Computed values

formula & space group & method & result \\
\hline
La2OTe2 & #59 & r2SCAN meta-GGA & density 6.32 g/cm³; energy relative to the most stable decomposition products 28 meV/atom; cohesive energy per atom 5.61 eV/atom \\
K3Cu2Au11 & #11 & r2SCAN meta-GGA & density 11.91 g/cm³; energy relative to the most stable decomposition products 38 meV/atom; cohesive energy per atom 3.20 eV/atom; electronic DOS g(E_F) 0.22 per eV per atom \\
Be2TeSe & #29 & r²SCAN+rVV10 & density 4.75 g/cm³; energy relative to the most stable decomposition products 29 meV/atom; cohesive energy per atom 3.92 eV/atom \\
CaLaAlHfO6 & #7 & r2SCAN meta-GGA & density 6.70 g/cm³; energy relative to the most stable decomposition products 43 meV/atom; cohesive energy per atom 6.89 eV/atom \\
AgZn2GaTe4 & #121 & r²SCAN+rVV10 & density 5.84 g/cm³; energy relative to the most stable decomposition products 5 meV/atom; cohesive energy per atom 2.86 eV/atom \\
RbTiVS4 & #8 & r2SCAN meta-GGA & density 3.12 g/cm³; energy relative to the most stable decomposition products 17 meV/atom; cohesive energy per atom 4.59 eV/atom \\
LaRu2P2 & #11 & r2SCAN meta-GGA & density 6.95 g/cm³; energy relative to the most stable decomposition products 36 meV/atom; cohesive energy per atom 5.78 eV/atom; electronic DOS g(E_F) 0.42 per eV per atom \\
CaCdBe(SeO4)F4 & I-4m2 & r2SCAN meta-GGA & density 4.10 g/cm³; energy relative to the most stable decomposition products 30 meV/atom; cohesive energy per atom 4.43 eV/atom \\